Computed values

With HSE06 hybrid DFT, we obtain for ordered GeSe0.25S0.75 (space group P-1) a computed energy band gap of 1.63 eV.
With HSE06 hybrid DFT, we obtain for Cl1 F5 Sn2 (space group P1) a computed energy band gap of 4.55 eV.
Calculations on B6 N6 Na1 O6 Ti12 (space group P-62m) with r2SCAN meta-GGA yield a computed energy band gap of 0.00 eV.
Calculations on RbTeOF5 (space group P1) with HSE06 hybrid DFT yield a computed energy band gap of 4.91 eV.
With HSE06 hybrid DFT, we obtain for In16 Pb1 S16 Se7 (space group C2) a computed energy band gap of 1.87 eV.
Calculations on HfSnN2 (space group R3m) with HSE06 hybrid DFT yield a computed energy band gap of 1.24 eV.
Calculations on Na2BaBi3TcO13 (space group R3) with HSE06 hybrid DFT yield a computed energy band gap of 2.12 eV.
Calculations on B2 O6 Sn1 Zn1 (space group R-3) with HSE06 hybrid DFT yield a computed energy band gap of 5.17 eV.
Calculations on P2 Ra2 S6 (space group R-3m) with HSE06 hybrid DFT yield a computed energy band gap of 3.35 eV.
With HSE06+D3, we obtain for H3 In2 O6 Tl1 (space group Pmn21) a computed energy band gap of 2.75 eV.
Calculations on O12 Ta1 Y6 (space group R-3) with r2SCAN meta-GGA yield a computed energy band gap of 0.00 eV.
Calculations on CaMgSiO4 olivine with r2SCAN meta-GGA yield a computed energy band gap of 5.48 eV.